Calculated properties

According to r2SCAN+rVV10, a single CuInP2S6-type layer of CuBiP2S6 (P up, relaxed from a polar starting geometry) (remark: not checked against measurements) has a vertical centre-to-centre distance between the highest and lowest atoms of 3.45 angstrom, a 2D electric polarization along the upward surface normal of 2.49 pC/m and a V(top vacuum) − V(bottom vacuum) of 0.281 V.